Simulation summary

Within r2SCAN+rVV10, Fm-3m Al(100) on R-3m B(11-20) is found to have a shortest distance across the interface of 2.11 angstrom and an interface dipole potential step ΔV of 0.832 eV.